Computed values

[GFN1-xTB (tight binding)] zinc-blende SiGe (space group F-43m), +0.75% biaxial strain in the (001) plane: strain energy = 0.933 meV/atom, average in-plane stress (tensile positive) = 0.842 GPa
[GGA-PBE] Pt₂SnSe₆, 2D slab, in-plane strain: +0.5%, biaxial: strain energy = 0.564 meV/atom, mean in-plane 2D stress (positive = tensile) = 0.427 N/m
[MACE-MPA-0 (machine-learned potential)] monoclinic ZnInSiN₃ (space group Cc), (001)-plane biaxial strain: +1.2%: strain energy = 3.430 meV/atom, average in-plane stress (tensile positive) = 3.667 GPa
[PET-OMat-S+D3(BJ) (machine-learned potential)] trigonal Zn₂MgO₃ (space group P3m1), (101̄0) plane strained biaxially by +3%, remaining dimensions unchanged: strain energy = 18.13 meV/atom, average in-plane stress (tensile positive) = 7.641 GPa
[PET-MAD-S 1.6 (machine-learned potential)] PdNiAs (space group P-62m), +2.4% uniaxial strain along [11-20]: strain energy = 2.440 meV/atom, uniaxial stress (+ tensile, − compressive) = 2.348 GPa
[SevenNet-0 (machine-learned potential)] monoclinic AlGa₃O₆ (space group Cm), +1.5% strain along [001], no Poisson relaxation: strain energy = 2.168 meV/atom, uniaxial stress (+ tensile, − compressive) = 4.357 GPa
[PBE+D3(BJ)] trigonal tellurium, uniaxial strain ∥ [11̄00]: +3%: strain energy = 2.560 meV/atom, uniaxial stress (+ tensile, − compressive) = 0.818 GPa
[MACE-MPA-0 (machine-learned potential)] orthorhombic Nb₃TaN₄ (space group Imm2), (001)-plane biaxial strain: +2.4%: strain energy = 24.99 meV/atom, average in-plane stress (tensile positive) = 15.01 GPa
[SevenNet-0 (machine-learned potential)] monoclinic Zn₄S₃Te (space group Cm), (001)-plane biaxial strain: -2%: strain energy = 4.778 meV/atom, average in-plane stress (tensile positive) = -1.720 GPa
[MACE-MPA-0+D3(BJ) (machine-learned potential)] orthorhombic La₂Cl₃I₃ (space group Amm2), uniaxial strain ∥ [100]: +0.75%: strain energy = 0.251 meV/atom, uniaxial stress (+ tensile, − compressive) = 0.329 GPa
[PET-OMat-S (machine-learned potential)] cubic potassium hexahydridoplatinate(IV) (K₂PtH₆) (space group Fm3̄m), (110)-plane biaxial strain: -1.2%: strain energy = 0.432 meV/atom, average in-plane stress (tensile positive) = -0.379 GPa
[LDA] BiSb₃S₆, 2D slab, in-plane strain: +1.6%, biaxial: strain energy = 2.794 meV/atom, mean in-plane 2D stress (positive = tensile) = 1.194 N/m
[PET-OMat-S (machine-learned potential)] GdYGe2 (space group Amm2), +1% biaxial strain in the (100) plane, other dimensions held: strain energy = 2.385 meV/atom, average in-plane stress (tensile positive) = 1.602 GPa
[PET-MAD-S 1.6+D3(BJ) (machine-learned potential)] orthorhombic SnGeO₄ (space group Cmmm), +1.6% strain along [100], no Poisson relaxation: strain energy = 3.852 meV/atom, uniaxial stress (+ tensile, − compressive) = 7.084 GPa
[SevenNet-l3i5 (machine-learned potential)] tetragonal Mg₂SrN₂ (space group P4mm), -1.5% strain along [100], no Poisson relaxation: strain energy = 1.820 meV/atom, uniaxial stress (+ tensile, − compressive) = -2.336 GPa
[SevenNet-0 (machine-learned potential)] monoclinic Ni₂GeSi (space group P2₁/m), uniaxial strain ∥ [010]: -2%: strain energy = 0.515 meV/atom, uniaxial stress (+ tensile, − compressive) = -0.622 GPa
[GFN1-xTB (tight binding)] Ga5AlN6 (space group P3m1), +1% uniaxial strain along [11-20], other dimensions held: strain energy = 0.694 meV/atom, uniaxial stress (+ tensile, − compressive) = 1.714 GPa
[EAM (force field)] tetragonal Mo₂WTa₂ (space group I4mm), (001) plane strained biaxially by +1.5%, remaining dimensions unchanged: strain energy = 11.89 meV/atom, average in-plane stress (tensile positive) = 7.438 GPa
[EAM (force field)] orthorhombic PtCo₃Fe₂ (space group Cmmm), uniaxial strain ∥ [001]: -1%: strain energy = 0.353 meV/atom, uniaxial stress (+ tensile, − compressive) = -0.990 GPa
[SevenNet-0 (machine-learned potential)] tetragonal AlRuLa₂O₆ (space group I4/m), (001) plane strained biaxially by +1%, remaining dimensions unchanged: strain energy = 2.764 meV/atom, average in-plane stress (tensile positive) = 3.561 GPa
[GGA-PBE] orthorhombic Sn₂SSe (space group Pmm2), uniaxial strain ∥ [010]: -1.5%: strain energy = 2.380 meV/atom, uniaxial stress (+ tensile, − compressive) = -1.948 GPa
[GFN1-xTB (tight binding)] orthorhombic Si₂CN₄ (space group Aea2), (001) plane strained biaxially by +2.4%, remaining dimensions unchanged: strain energy = 19.13 meV/atom, average in-plane stress (tensile positive) = 8.512 GPa
[GGA-PBEsol] tetragonal Sn₂Hf₄SiGeO₁₆ (space group P4̄m2), uniaxial strain ∥ [110]: -0.8%: strain energy = 0.248 meV/atom, uniaxial stress (+ tensile, − compressive) = -0.764 GPa
[PET-OMAD-S (machine-learned potential)] Sn4SSeTe2 (space group P2/m), +3% biaxial strain in the (001) plane: strain energy = 8.640 meV/atom, average in-plane stress (tensile positive) = 1.591 GPa
[MACE-MPA-0 (machine-learned potential)] orthorhombic Pd₃Rb₂Te₄ (space group Fddd), uniaxial strain ∥ [100]: +1%: strain energy = 0.155 meV/atom, uniaxial stress (+ tensile, − compressive) = 0.157 GPa
[PET-MAD-S 1.6 (machine-learned potential)] trigonal HgCdS₂ (space group P3m1), uniaxial strain ∥ [0001]: +2%: strain energy = 1.903 meV/atom, uniaxial stress (+ tensile, − compressive) = 1.211 GPa
[PET-OMat-S (machine-learned potential)] tetragonal AuMn₃La₂Si₄ (space group P4̄m2), (001)-plane biaxial strain: +1.5%: strain energy = 4.024 meV/atom, average in-plane stress (tensile positive) = 2.013 GPa
[PET-MAD-S 1.6 (machine-learned potential)] PbBaZr2O6 (space group P4/mmm), +1% uniaxial strain along [100]: strain energy = 1.218 meV/atom, uniaxial stress (+ tensile, − compressive) = 2.647 GPa
[PET-OMat-S (machine-learned potential)] Zr6MnTe2 (space group P-62m), +1.5% biaxial strain in the (10-10) plane: strain energy = 4.328 meV/atom, average in-plane stress (tensile positive) = 2.108 GPa
[LDA] monoclinic SnSi₅ (space group P2₁/m), (001)-plane biaxial strain: +2%: strain energy = 9.384 meV/atom, average in-plane stress (tensile positive) = 3.420 GPa
[GGA-PBE] β-copper monochloride, (0001)-plane biaxial strain: +1%: strain energy = 0.595 meV/atom, average in-plane stress (tensile positive) = 0.638 GPa
[PBE+D3] monoclinic B₂NP (space group Cm), uniaxial strain ∥ [001]: -1.2%: strain energy = 1.719 meV/atom, uniaxial stress (+ tensile, − compressive) = -4.692 GPa